We ran DFT-PBEsol on ScNi (Pm-3m) (remark: not checked against measurements) and found that its EPC constant λ is 0.262, its transport e-ph coupling strength λtr is 0.308 and its ω_log is 15.3 meV.

When the aqueous conversion of [Ga(C4H4O4)(H2O)5]⁺ (octahedral, singlet, ligand bound by 1 carboxyl O) to [Ga(C4H5O4)(OH)(H2O)4]⁺ (octahedral, singlet, ligand bound by 1 carboxyl O, protonated at carboxyl O) (balanced by liquid water; ligand, in any protonation state: succinate) is calculated with ωB97M-V/SMD//B3LYP-D4 with no outer waters (remark: not checked against measurements), the standard-state Gibbs free energy change (25 °C) is -10.7 kJ mol⁻¹.

When Cu on Ge's site in rutile GeO2 (P42/mnm) (in its lowest form at each charge) is calculated with DD-r²SCAN (remark: the supercell may bias an open shell's anisotropy; not checked against measurements), the lowest principal value of the elastic dipole tensor for q = -2, EF = E_VBM (positive = expansive) is 6.3 eV, the elastic dipole P_mid (intermediate eigenvalue, positive for outward expansion of the crystal), charge -2, EF = VBM is 13.5 eV and the highest principal component of the elastic dipole tensor, P_max (charge state -2, Fermi level at the valence band maximum, positive for expansion of the host) is 18.4 eV.

When an N atom (bonded to 3 C; one of 2 alike) of intact adsorbed 1,3-dimethylimidazol-2-ylidene on Ru(0001), with a full layer of H in fcc hollows (coverage 0.99 per nm²) is calculated with r²SCAN on r²SCAN+rVV10 geometries (remark: at best metastable, as a reacted form is lower; the hole is probably overscreened in this small cell), the Bader charge on N in the core-hole state, including the charge of the hole is -1.21 e and the Bader electrons gained by the adsorbate upon core-hole creation (overestimates the charge transfer) is 0.64.

We ran transition-state theory on rev-vdW-DF2//r²SCAN+rVV10 on the reaction CH3(g) + H* → CH4(g) (abstraction by a radical) at a surface C atom on H-covered diamond(111) (0.88 nm² supercell) (remark: r2SCAN+rVV10 missed its lab check on barriers) and found that its log10 of the reaction rate per free site in s⁻¹ from the gas at 1 Torr and 700 °C is 3.2, its log10 of the reaction rate per free site in s⁻¹ from the gas at 1 Torr and 900 °C is 3.4 and its log10 of the reaction rate per free site in s⁻¹ from the gas at 1 Torr and 1100 °C is 3.5.

When an Si atom at an interstitial site inside a suspended 2H-WSe2 monolayer is calculated with dielectric-dependent range-separated hybrid r²SCAN, the most stable charge state for EF at midgap is 0.00 e, the most positive thermodynamically stable charge is 1 e and the minimum stable defect charge q_min is 0.00 e.

We ran r²SCAN on HSE06 geometries on Al incorporated on the Ti sublattice in antiferrodistortive TiSrO3 (defect charge 0, electron spin 1/2, point symmetry ~C1) (remark: this charge is never the stable one; some of the distortion may be the host's own) and found that its total net spin on aluminum atoms is -0.01 electrons, its total net spin on oxygen atoms is 1.08 electrons, its total net spin on strontium atoms is -0.01 electrons and its total net spin on titanium atoms is -0.06 electrons.

When a Zn atom (bonded to 4 O; 3.64 Å from the defect) at an O vacancy (charge +2; the missing O was bonded to 1 In and 2 Zn; nearest metals In at 2.2 Å, Zn at 2.4 Å, Zn at 2.5 Å, Ga at 2.7 Å and Ga at 2.8 Å) in amorphous InGaZnO4 is calculated with LAK on r²SCAN geometries (remark: such values missed their lab check; a learned potential made the glass), the zinc-67 quadrupolar coupling C_Q is -28.5 MHz.

We ran r²SCAN+rVV10 on polar orthorhombic (Pca21) HfO2 with Al on 12.5% of the cation sites and compensating vacancies on 3.12% of the O sites ((001) film at +2% biaxial strain, one quasi-random Hf28Al4O62 cell, single domain, axis 1 the long one and 3 along the polarization as counted from fluorite) (remark: a more distorted form of the stress-free polar phase is lower) and found that its clamped-ion piezoelectric constant e33 is 0.41 C/m², its e33, ionic part is -3.09 C/m² and its elastic stiffness coefficient C33, clamped-ion contribution is 423 GPa.

We ran transition-state theory on ωB97M-V//r²SCAN+rVV10 on the reaction O-[C5H13O2Si]* + RuCp2 → O-Ru(C5H5)* + [C5H13O2Si]C5H5 (RuCp2 = bis(cyclopentadienyl)ruthenium) at a full inhibitor layer of trimethoxy(propyl)silane (bound by Si(nPr)(OMe)3 + H* → SiC5H13O2* + CH4O; 2.8 per nm²) on a-SiO2 (4.1 OH/nm²) (A = 1.45 nm², P = 10 Pa) (remark: not checked against measurements; from a constrained structure, not a true saddle; one patch of a glass that a learned potential made; the final products' energy is unknown; the slab has a lower form; with estimated vibrations) and found that its log₁₀ of the net reaction rate per surface site (s⁻¹) at 150 °C, side reactions ignored is -57.7, its log₁₀ of the net reaction rate per surface site (s⁻¹) at 250 °C, side reactions ignored is -46.9 and its log₁₀ of the net reaction rate per surface site (s⁻¹) at 350 °C, side reactions ignored is -39.5.

When the reaction MoCl5 → MoCl4* + Cl* at a full inhibitor layer of bis(dimethylamino)dimethylsilane (bound by SiMe2(NMe2)2 + H* → SiC4H12N* + C2H7N; 1.8 per nm²), less one molecule per cell, on amorphous Al2O3 with 7.2 OH per nm² (1.11 nm² cell, gas at 10 Pa) is calculated with transition-state theory on r²SCAN+rVV10 (remark: not checked against measurements; one patch of a glass that a learned potential made; the slab has a lower form; with estimated vibrations), the log10 of the first-order pre-exponential factor for reaction of the adsorbed species in s⁻¹ at 400 °C is 11.7 and the common logarithm of the forward reaction rate coefficient (per second, from the adsorbed state) at 400 °C is 5.8.

When the gas-phase dissociation SbO2(OH)⁺ → SbO2⁺ + OH is calculated with ωB97M-V//ωB97X-D3(BJ) (remark: not checked against measurements; unsure, as CCSD(T) disagrees; a ground state's spin is unsure), the energy of dissociation at 0 K is 1.89 eV.

We ran r²SCAN (VASP) on Mg on Sc's site at the coherent twin boundary on (111) in Al3Sc (Pm-3m) (a mirror twin) (remark: not checked against measurements) and found that its E_seg at the site nearest the fault plane, negative for binding is -0.129 eV and its change in the fault energy per 1% of sites (of the Sc sites, estimated for a dilute random solution) is -1.9 mJ/m².

When the elementary step cyclo[CH(O)CHCH2CH2CHCH]* → cyclo[CH(O)CHCH2CHCHCH]* + H* on the Rh(211) surface is calculated with optB88-vdW//rev-vdW-DF2 (remark: the same calculation in rev-vdW-DF2 missed its lab check), the reaction barrier measured from the adsorbed reactant is 0.37 eV.

When a surface W atom (bonded to 10 W, and to 2 C of the adsorbate; 0.1 Å above the adsorbate-free surface's top heavy atom; one of 3 alike) beside intact adsorbed thiophene on clean (110) surface of tungsten (adsorption density 0.88 nm⁻²) is calculated with PBEsol ΔSCF on r²SCAN+rVV10 geometries (remark: its lab check passed, but had no case like this; at best metastable, as a reacted form is lower), the EB(W 4f7/2) (EF = 0, calibrated to one experimental line) is 31.22 eV and the binding energy offset of the tungsten 4f7/2 photoemission peak from the substrate's own peak is -0.17 eV.

We ran r²SCAN+rVV10//rev-vdW-DF2 on the reaction star-C4* → CCC* + C* on Si-terminated CoSi2(111) (star-C4: three bare carbon atoms around a fourth) (remark: not checked against measurements; the surface itself rearranges) and found that its reaction energy E_rxn, non-interacting separate adsorbates is 0.23 eV.

When the gas-phase silylation Co(CH2CHCH2)(CO)3 + Si2H6 → Co(SiH3)(CO)3 + SiH3CH2CHCH2 is calculated with transition-state theory with Eckart tunneling on ωB97M-V//ωB97X-D3(BJ) (remark: not checked against measurements; part of the path wasn't followed, so the barrier may be higher), the log₁₀ of the second-order rate constant (cm³ molecule⁻¹ s⁻¹) in the infinite-pressure limit at 100 °C is -26.0, the log₁₀ of the second-order rate constant (cm³ molecule⁻¹ s⁻¹) in the infinite-pressure limit at 200 °C is -23.6, the log₁₀ of the second-order rate constant (cm³ molecule⁻¹ s⁻¹) in the infinite-pressure limit at 300 °C is -22.1 and the log₁₀ of the second-order rate constant (cm³ molecule⁻¹ s⁻¹) in the infinite-pressure limit at 400 °C is -20.9.

We ran r²SCAN+rVV10 on rev-vdW-DF2 geometries on an ordered monolayer of the thiol C10H5F17S (R-SH → RS* + ½ H2, R = 1H,1H,2H,2H-perfluorodecyl) on bare Ag(111) (2.32 molecules per nm², 1 per cell) (remark: this kind of calculation missed its lab check; without the metal adatoms that real thiolates bind; such changes were mostly too negative) and found that its work function change upon coating is 0.33 eV.

When the complex formed by C incorporated on the N sublattice and H at an interstitial site in c-BN (most stable geometry for each charge state) is calculated with DD-r²SCAN (remark: the pair may not be bound; not checked against measurements), the transition level ε(2-/0) measured from the VBM is 5.89 eV, the ∂(ε(0/-2) − E_VBM)/∂P is 11 meV/GPa and the d(EC − ET)/dp, 0/-2 level is -7 meV/GPa.

When the reaction O-H* + Hf(NEtMe)4 → O-Hf(NEtMe)3* + HNEtMe (Hf(NEtMe)4 = tetrakis(ethylmethylamido)hafnium) on β-Si3N4(0001) slab carrying 6.0 OH and 6.0 NH surface groups per nm² (A = 1.50 nm², P = 10 Pa) is calculated with transition-state theory on r²SCAN+rVV10 (remark: this method missed its lab check on sticking probabilities; an upper limit; no saddle was found; the slab has a lower form), the log₁₀ of the net reaction rate per surface site (s⁻¹) at 150 °C, side reactions ignored is 4.1, the log₁₀ of the net reaction rate per surface site (s⁻¹) at 250 °C, side reactions ignored is 4.1, the log₁₀ of the net reaction rate per surface site (s⁻¹) at 350 °C, side reactions ignored is 4.0 and the log₁₀ of the net reaction rate per surface site (s⁻¹) at 450 °C, side reactions ignored is 4.0.

We ran r²SCAN ΔSCF on interstitial H in rutile SnO2 (P42/mnm) (charge +1, atom: O with 1 H at 0.99 Å and 3 Sn at 2.19 to 2.21 Å, 1.0 Å from the defect) (remark: such values missed their lab check) and found that its O 1s binding energy shift with respect to the pristine bulk is 2.59 eV, its O 1s BE shift due to initial-state effects, relative to the perfect lattice is 2.15 eV and its final-state contribution to the O 1s core-level shift relative to the perfect crystal is 0.44 eV.

When an In atom (bonded to 6 O; 3.52 Å from the defect) at an O vacancy (charge 0; the missing O was bonded to 1 In, 1 Ga and 2 Zn; nearest metals Ga at 1.7 Å, Zn at 1.8 Å, Zn at 1.9 Å, In at 2.6 Å and Ga at 3.3 Å) in amorphous In-Ga-Zn oxide (In:Ga:Zn = 3:1:2) is calculated with DFT-r2SCAN (remark: not checked against measurements; a learned potential made the glass; with the core hole its sign may differ), the In 1s binding energy shift in the initial-state approximation, relative to the In mean in the pristine film is 0.13 eV and the initial-state indium 1s core-electron binding energy minus that of the same atom without the defect is 0.12 eV.

When defect-pyrochlore AgNbO3 (stress-free) is calculated with HSE06 on r²SCAN+rVV10 geometries (remark: not checked against measurements; functionals give different forms of the defect-pyrochlore cell; the defect-pyrochlore cell's phonons weren't tested), the total energy referenced to the perovskite polymorph is 127.8 meV per formula unit.

We ran r²SCAN molecular dynamics on one impact of a neutral 50 eV Ar atom on surface-fluorinated monoclinic HfO2(-111) (F areal density 18.3 nm⁻²) (perpendicular impact on a slab at 0 K, lateral offsets of 1.14 Å from F lying 1.0 Å above the uppermost host atom and 1.30 Å from Hf lying 0.5 Å below it, depth positive below that atom) (remark: one trajectory, not a mean) and found that its instantaneous slab kinetic energy (t = 0.6 fs) is 0.00 eV, its instantaneous slab kinetic energy (t = 4.6 fs) is 0.00 eV, its instantaneous slab kinetic energy (t = 8.7 fs) is 0.01 eV, its instantaneous slab kinetic energy (t = 12.9 fs) is 0.52 eV, its instantaneous slab kinetic energy (t = 17.4 fs) is 5.47 eV and its instantaneous slab kinetic energy (t = 22.4 fs) is 9.82 eV.